Calculated properties

Q: What does DFT-r2SCAN give for CoPdP (space group P4/nmm)?
A: The ρ0 × λ (∥ c) is 33.61 10⁻¹⁶ Ω m².

Task: estimate the DFT-r2SCAN result for RhSn2 (space group I4/mcm).
Answer: ρ0 × λ (∥ c) 19.49 10⁻¹⁶ Ω m²

Q: What does DFT-r2SCAN give for Zr2In2N (space group R-3m)?
A: The ρ0 × λ (∥ c) is 18.93 10⁻¹⁶ Ω m².

Task: estimate the DFT-PBEsol result for Ag2In (space group R3m).
Answer: ρ0 × λ (∥ c) 10.39 10⁻¹⁶ Ω m²

Task: estimate the DFT-r2SCAN result for KAu2P2 (space group I4/mmm).
Answer: ρ0 × λ (∥ c) 15.53 10⁻¹⁶ Ω m²

Q: What does DFT-r2SCAN give for NiRh2Ga3 (space group P4/mmm) (remark: doubtful: two programs disagree under PBEsol)?
A: The ρ0 × λ (∥ c) is 15.91 10⁻¹⁶ Ω m².

Task: estimate the DFT-r2SCAN result for MgZnSn (space group P63mc).
Answer: ρ0 × λ (∥ c) 23.15 10⁻¹⁶ Ω m²

Q: What does DFT-r2SCAN give for Ca2AuB (space group R3m) (remark: doubtful)?
A: The ρ0 × λ (∥ c) is 31.00 10⁻¹⁶ Ω m².

Task: estimate the DFT-r2SCAN result for Mg2YAg3 (space group P4/mmm) (with the lattice vectors of Mg2YPd3).
Answer: ρ0 × λ (∥ c) 12.86 10⁻¹⁶ Ω m²

Q: What does DFT-r2SCAN give for Sc3As2S (space group P-3m1)?
A: The ρ0 × λ (∥ c) is 20.40 10⁻¹⁶ Ω m².

Task: estimate the DFT (LDA) result for MgAlB4 (space group P6/mmm) (1/1 SL).
Answer: ρ0 × λ (∥ c) 16.30 10⁻¹⁶ Ω m²

Q: What does DFT-r2SCAN give for MgNb2Ir3 (space group P4/mmm)?
A: The ρ0 × λ (∥ c) is 11.48 10⁻¹⁶ Ω m².